{"compound": "butanal adsorbed on W(110), with half a layer of O in threefold hollows (2×1)", "system": "intact molecule, surface coverage 0.88 nm^-2", "method": "r2SCAN+rVV10", "deformation energy of the surface [eV]": 0.29, "E(adsorbate in adsorbed geometry) − E(relaxed free adsorbate) [eV]": 2.71, "interaction energy of adsorbate and substrate frozen in their adsorbed geometries [eV]": -4.87, "adsorption energy contribution from nonlocal vdW correlation [eV]": -0.51}
{"compound": "iridium (Ir)", "space_group": "Fm-3m, cubic", "system": "free-standing (111) nanofilm (thickness 2.22 nm), d = 10 ML, current parallel to [10-1], T = 300 K", "method": "PBEsol on rescaled r2SCAN geometries", "remark": "not checked against measurements", "width-normalised Sharvin conductance GSh/W [G₀/nm]": 51.8, "ballistic conductance per unit area [×10¹⁵ S/m²]": 1.81, "ballistic conductance per unit area relative to bulk": 0.887, "conductivity relative to bulk at the same constant relaxation time": 0.728}
{"compound": "BuSH adsorbed on β-Si3N4(0001) with 6.0 F and 6.0 NH per nm²", "system": "coverage 0.67 per nm², intact", "method": "RPBE-D3//r2SCAN+rVV10", "remark": "not checked against measurements", "binding energy to the surface (negative if bound) [eV]": -0.50}
{"compound": "gallium nitride (GaN)", "system": "Ar interstitial (Ar_{i})", "method": "DD-RSH-CAM", "remark": "the carriers may be the host's own; a lower state may be missing; this method missed its lab check", "maximum stable charge state, q_max [e]": 2, "lowest stable charge state [e]": 0.00}
{"compound": "the reaction CH2OH* → HCHO* + H* on Al/Ir-terminated IrAl(110)", "method": "harmonic transition-state theory on r2SCAN+rVV10//rev-vdW-DF2", "remark": "the same calculation in rev-vdW-DF2 missed its lab check on barriers", "log10 k_fwd (s⁻¹) at 200 °C": 9.1, "log10 k_fwd (s⁻¹) at 300 °C": 9.7, "log10 k_fwd (s⁻¹) at 400 °C": 10.2, "base-10 logarithm of the per-site reverse rate constant in s⁻¹ at 300 °C and unit coverages": 4.8}
{"compound": "an antiparallel bilayer of ZrSe2 midway between AbC AcB and AbC BaC stacking", "system": "at -2% biaxial strain, sites lettered from the bottom, anions in capitals", "method": "optB86b-vdW", "remark": "not checked against measurements; rough, as the gap is nearly or fully closed; sensitive to the choice of valence shells", "stacking energy with respect to AbC AcB [meV per unit cell]": 12.52, "interlayer distance between facing atomic planes [Å]": 3.143}
{"compound": "free-standing graphene with a six-atom hole (one ring) whose 6 rim atoms are replaced by N", "system": "simulation cell: periodic layer of 66 atoms", "method": "r2SCAN+rVV10", "work function [eV]": 4.77}
{"compound": "gas-phase reaction Mg(tBu)2 → Mg(tBu) + tBu", "method": "PBE0-D3(BJ)", "remark": "not checked against measurements", "bond dissociation enthalpy at 298 K [kJ mol⁻¹]": 165.5, "entropy change of the reaction at 298 K and 1 bar [J/(mol K)]": 184}
{"compound": "wet-etch step in which HF in water breaks the Si-Sn bond of the SiGeSn cluster model SiF3-SnH3", "system": "3 additional explicit water molecules, 1 M etchant, associative mechanism", "method": "PBE0-D3(BJ)/SMD//B3LYP-D4", "remark": "this method missed its lab check", "free energy of the product complex with respect to the isolated reactants at 25 °C [kJ mol⁻¹]": -66.5}
{"compound": "otherwise adsorbate-free Si0.5Ge0.5(001) 2×1 surface, epitaxially strained to Si (−2.0%)", "system": "reaction GeH2* → GeH* + H* (decomposition of an adsorbed fragment; the group's H moves to a surface Si atom that is two bonds from its site) bridging the two atoms of one dimer (Si and Si), surface supercell of 2.36 nm²", "method": "transition-state theory on r2SCAN+rVV10", "remark": "this method missed its lab check on barriers; one random arrangement of the alloy", "log10 of the rate constant in s⁻¹ at 400 °C": 7.3, "log10 of the rate constant in s⁻¹ at 600 °C": 8.7, "log10 of the rate constant in s⁻¹ at 800 °C": 9.5, "log10 of the rate constant in s⁻¹ at 1000 °C": 10.1}
{"compound": "free-standing HfO2 slab (parent phase: tetragonal P42/nmc, orientation: (112), cation layers: 8)", "system": "planes indexed using lattice constants 3.6, 3.6, 5.2 Å, surface oxygen replaced by NH, 3 on each face of the 36 Å² cell", "method": "HSE06 on r2SCAN+rVV10 geometries", "remark": "not checked against measurements", "surface energy (mean of both faces, relative to the crystal and free NH3 and H2O at 0 K) [J/m²]": 2.6, "formation energy relative to bulk monoclinic P21/c and gas-phase NH3 and H2O at 0 K [meV per cation]": 905.1, "E(parent bulk) − E(monoclinic P21/c bulk) [meV per cation]": 154.7, "ΔE per O → NH substitution vs. the bare slab (NH3 in, H2O out, negative if favorable) [eV]": 0.725}
{"compound": "missing O atom with 2 F atoms added, near the boundary of amorphous HfO2 on amorphous InGa3Zn2O8", "system": "0.1 angstroms inside the HfO2 (amorphous) from interface 2", "method": "hybrid DFT (HSE06)", "remark": "one site in one model; includes a wider rearrangement of the stack; not checked against measurements", "binding energy of 2 F relative to free atoms (positive = bound), in charge state +1 before and after [eV]": 8.15}
{"compound": "gas-phase dissociative electron attachment e⁻ + HfCpBr2 → HfBr2⁻ + Cp", "method": "ωB97M-V//ωB97X-D3(BJ)", "remark": "not checked against measurements", "0 K thermochemical limit for the reaction [eV]": 3.25}
{"compound": "orthorhombic (Pca2_1) Hf0.5Zr0.5O2(001) ferroelectric capacitor with Mo(110) electrodes at zero bias", "system": "8 cation monolayers of ordered alloy, misfit taken up by straining the bcc Mo, abrupt interfaces, no domain walls, 1/2 ML of N added at the top interface (ML = one per outermost cation), downward polarization referred to cubic fluorite", "method": "r2SCAN+rVV10", "remark": "not checked against measurements; includes any change in the interface's reconstruction", "excess-N formation energy E_f relative to the stoichiometric interface (μN from N2 at 0 K, uncorrected) [eV per N added]": -2.01}
{"compound": "AlF3 adsorbed on Rh(211)", "method": "optB88-vdW//rev-vdW-DF2", "remark": "the same calculation in rev-vdW-DF2 missed its lab check on binding energies", "harmonic Gibbs free energy of adsorption at 10 Pa and 200 °C [eV]": -0.55, "harmonic Gibbs free energy of adsorption at 10 Pa and 300 °C [eV]": -0.32, "harmonic Gibbs free energy of adsorption at 10 Pa and 400 °C [eV]": -0.08}
{"compound": "sapphire (alumina)", "system": "In on the Al site (In_{Al}), charge +1, spin 1/2, about C1 symmetry, nucleus: In with 6 O at 1.99 to 2.37 Å, part of the defect, 2.37 Å from the atom with the most spin", "method": "hybrid DFT (HSE06)", "remark": "the isotropic part lacks core polarization", "¹¹⁵In HFC tensor principal value closest to zero [MHz]": -151, "principal ¹¹⁵In hyperfine coupling constant of intermediate magnitude [MHz]": -163, "largest-magnitude principal component of the indium-115 hyperfine interaction [MHz]": -165}
{"compound": "P42/nmc tetragonal Hf0.5Zr0.5O2 containing 6.25% silicon on the metal sites", "system": "in-plane lattice fixed to the polar phase's (111) plane at +2% biaxial strain, most stable orientation of this phase, one Hf15Zr15Si2O64 special quasirandom structure", "method": "DFT-PBEsol", "remark": "the same calculation in r2SCAN+rVV10 missed its lab check; the tetragonal cell is distorted, and is tetragonal only on average", "relative energy ΔE (vs. monoclinic film) [meV per formula unit]": -27.0}
{"compound": "the gas-phase ion-pair formation e⁻ + SnMe3(OiPr) → SnMe3⁻ + OiPr⁺ (rearranged) + e⁻", "method": "ωB97M-V//ωB97X-D3(BJ)", "remark": "not checked against measurements", "0 K thermochemical limit for the reaction [eV]": 7.57}
{"compound": "the reaction SiI2CH2CHCH2* → SiICH2CHCH2* + I* on Ni-terminated δ-Ni2Si(100) (axes b < a < c)", "method": "RPBE//rev-vdW-DF2", "remark": "not checked against measurements", "ΔrE for separately adsorbed species [eV]": -0.33}
{"compound": "scandium trialuminide (Al3Sc)", "space_group": "Pm-3m, cubic", "system": "I interstitial (I_{i}), I on the Al site with the host atom pushed off it, p(I2) = 1 bar, assuming no compound formation", "method": "r2SCAN+rVV10 on rescaled r2SCAN geometries", "remark": "not checked against measurements; the small cell strains the interstitial, raising its energy", "log₁₀ ceq (dissolved I atoms per host atom, T = 100 °C)": -77.1, "log₁₀ ceq (dissolved I atoms per host atom, T = 400 °C)": -44.7, "log₁₀ ceq (dissolved I atoms per host atom, T = 800 °C)": -29.6}
{"compound": "loss of H from the side group of cyclo[C(C(CH)(CH2))CCHC(CH2)CHCH]* to the surface, giving cyclo[C(C(C)(CH2))CCHC(CH2)CHCH]* + H*, on Ru(10-15)", "method": "harmonic transition-state theory on optB88-vdW//rev-vdW-DF2", "remark": "the same calculation in rev-vdW-DF2 missed its lab check on barriers", "log10 k_fwd (s⁻¹) at 200 °C": 4.6, "log10 k_fwd (s⁻¹) at 300 °C": 6.2, "log10 k_fwd (s⁻¹) at 400 °C": 7.3, "base-10 logarithm of the per-site reverse rate constant in s⁻¹ at 300 °C and unit coverages": 3.4}
{"compound": "AlH3(N(CH3)3) adsorbed on Al-terminated RuAl(100) precovered with 16.7 O per nm²", "system": "1.07 nm² cell", "method": "r2SCAN+rVV10//rev-vdW-DF2", "remark": "the same calculation in rev-vdW-DF2 missed its lab check on clean surfaces; the surface itself rearranges; the layer rearranges into a lower form than its reference; an adsorbed state may be short-lived; it may split as it lands; the layer has a lower arrangement that the search missed; it binds differently on the clean surface", "weakening of adsorption relative to the clean surface (positive if weaker) [eV]": 1.94}
{"compound": "the gas-phase dissociative electron attachment e⁻ + PdF3 → PdF2 + F⁻", "method": "B2GP-PLYP-D3(BJ)//ωB97X-D3(BJ)", "remark": "not checked against measurements; a ground state's spin is unsure", "0 K thermochemical limit for the reaction [eV]": -1.50}
{"compound": "2H-MoS2:Nb (P63/mmc, [Nb] = 3.7×10²⁰ cm⁻³, 2% of Mo sites)", "system": "neutral dopants periodically arranged in the layered bulk, cell fixed to the undoped r2SCAN+rVV10 one, spin-orbit interaction omitted", "method": "LAK on r2SCAN+rVV10 geometries", "remark": "not checked against measurements", "Fermi level position below the VBM in a rigid-band model of the undoped host with the same number of holes [eV]": 0.243, "electronic density of states at EF from the undoped band structure, held rigid with the same number of valence band holes [per eV per cm³]": 2.3e+21}